When the (112̄0) face of ScIn₂N₃ (space group P3m1) (film thickness 5.2 Å) is calculated with PET-MAD-S 1.6 (machine-learned potential), the surface energy is 1.59 J/m².
When KAs4O6Br (space group P6/mmm) is calculated with r2SCAN+rVV10, the computed widest gap near the Fermi level is 3.508 eV and the computed gap between filled and empty levels is 3.508 eV.
We ran r2SCAN+D3(BJ)+SOC on SrMg₂Zn₂In₂ (space group R3̄m) and found that its computed band gap is 0.00 eV.
We ran GGA-PBEsol on F substituting for O in Ba2MgUO6 (space group Fm-3m) (1 in 18) and found that its net spin moment of the cell is 1 μB and its largest spin moment on one atom is 0.657 μB.
We ran SG4 on Pb_Al (site 1 of 3) in Mg₅Al₉ (space group R3̄m) (site fraction 1/36) and found that its density of states within about 0.4 eV of the Fermi level is 0.414 states/eV per atom.
When Mg₅PbNb₂Ir₈ (space group Cmmm) (middle one of the dopant pairs) is calculated with r2SCAN+SOC (remark: doubtful: the average over energy may be far from the value at the Fermi level itself, and can even change the other way), the density of states within about 0.4 eV of the Fermi level is 0.346 states/eV per atom.
When the (010) face of TiMo₂NbC₄ (space group C2/m) (film thickness 7.7 Å) is calculated with r²SCAN, the surface energy is 3.11 J/m².
We ran HSE on neutral Vac_N in ScTiSnN (space group P6₃mc) (supercell of 32 atoms) and found that its density of states within about 0.4 eV of the Fermi level is 0.422 states/eV per atom.
When Mg₃Y₃Pt₂Al (space group P31m) is calculated with HSE, the density of states within about 0.4 eV of the Fermi level is 0.597 states/eV per atom.
We ran WC on the (100) face of Rh₃Sn (space group I4/mmm) (film thickness 4.0 Å) (remark: doubtful: it includes the strain energy of another functional's geometry) and found that its surface energy is 2.05 J/m².
We ran HSE on the (110) face of Ta₅W₄Mo (space group P4/mmm) (film thickness 9.1 Å) (remark: doubtful: it includes the strain energy of another functional's geometry) and found that its surface energy is 3.14 J/m².
When Ge_Si in Ba₃SiI₂ (space group Fddd) (site fraction 1/4) is calculated with HSE, the computed widest gap near the Fermi level is 0.655 eV and the computed gap between filled and empty levels is 0.655 eV.
When neutral Sb_P in B₄PAsSb₂ (space group I4̄2m) (40-atom cell, chemical potentials of the pure elements) is calculated with PET-OMat-S (machine-learned potential), the defect formation energy is 1.42 eV.
Experiment gives undoped ZnSnO3 (R3c) a band gap of 3.4 eV. When Sc substituting for Zn in LiNbO3-type ZnSnO3 (space group R3c) (1 in 8) is calculated with BEEF-vdW, the computed widest gap near the Fermi level is 1.454 eV and the computed gap between filled and empty levels is 0.000 eV.
We ran r²SCAN on La_Ba in BaMnAl₃ (space group Pm3̄m) (site fraction 1/8) (remark: doubtful) and found that its density of states within about 0.4 eV of the Fermi level is 0.334 states/eV per atom.
We ran SevenNet-0 (machine-learned potential) on Hf₃ZrN₃ (space group R3m) and found that its lowest optical phonon at the zone centre (negative if imaginary) is 53.56 cm⁻¹.
When Rb₂LiAs (space group Cmcm) is calculated with rMS-RPBEl (remark: doubtful: it includes the strain energy of another functional's geometry), the energy of formation is -0.38 eV per atom.
When the (001) face of ZrPdIn₂ (space group Cmcm) (film thickness 3.5 Å) is calculated with HISS, the density of states within about 0.2 eV of the Fermi level is 1.045 states/eV per atom.
We ran rev-vdW-DF2 on Br_S (site 1 of 2) in Sn₄AsSeS₂ (space group P2/m) (site fraction 1/8) (remark: doubtful: it includes the strain energy of another functional's geometry) and found that its substitution energy is -0.16 eV.
When the (100) face of NbMo (space group P4/nmm) (film thickness 6.8 Å) is calculated with WC, the work function is 4.64 eV.
We ran HSE on Zn_Si in titanium disilicide (space group P3₂12) (site fraction 1/18) and found that its density of states within about 0.4 eV of the Fermi level is 0.363 states/eV per atom.
When neutral Al_Ni in Ir₂CoNiAl₄ (space group P4/mmm) (supercell of 32 atoms) is calculated with r²SCAN, the mean outward shift of the defect site's first shell of neighbours is 0.092 Å and the largest shift of a host atom is 0.094 Å.
When the (110) face of Sc₅CoAg₄ (space group P4/mmm) (film thickness 6.9 Å) is calculated with r2SCAN+rVV10 (remark: doubtful), the spin polarisation near the Fermi level is 17.69 %.
When a (100)-oriented film of FeRh₂Ge (~8 Å thick, indexed on the ordered crystal's axes, outermost Fe replaced by Co) is calculated with GGA-PBEsol, the work function is 4.73 eV.
We ran MACE-MPA-0 (machine-learned potential) on RhNiPt3 (space group Cm) and found that its volume is 14.6 Å³ per atom.
We ran r2SCAN+SOC on Al_Si in monoclinic Pt₃Si (site fraction 1/8) (remark: doubtful: it includes the strain energy of another functional's geometry) and found that its substitution energy is -0.69 eV.
We ran r²SCAN on the (010) face of La₄AuBr₅ (space group C2/m) (film thickness 4.1 Å) and found that its mean distance to the nearest neighbour is 2.886 Å, its distance between the film's outermost nuclei is 2.906 Å and its shortest distance between two atoms is 2.770 Å.
When S_N in Mn₆CN₂ (space group P3̄1m) (site fraction 1/6) is calculated with PBEsol+DMFT, the largest lasting moment of a d shell in the paramagnet is 2.576 μB and the largest instantaneous moment of a d shell is 3.035 μB.
When neutral Vac_In (12-fold site) in Sc₂IrPtIn₄ (space group Amm2) (24-atom cell, chemical potentials of the pure elements) is calculated with GGA-PBEsol, the defect formation energy is 1.90 eV.
When As_Ge (next to 2 Ge, 4 Mo and 5 Ti) in Ti₄Mo₂Ge₅ (space group C2/c) (site fraction 1/20) is calculated with r²SCAN, the density of states within about 0.4 eV of the Fermi level is 0.599 states/eV per atom.
We ran r²SCAN on S_N (next to 1 Hf, 3 Nb and 2 Zr) in HfZrNb₂N₄ (space group P1̄) (site fraction 1/16) (remark: doubtful) and found that its substitution energy is 2.08 eV.
We ran vdW-DF2 on Sn_In (site 2 of 2) in Ca₉In₃O₂ (space group P3̄m1) (site fraction 1/6) and found that its density of states within about 0.4 eV of the Fermi level is 0.657 states/eV per atom.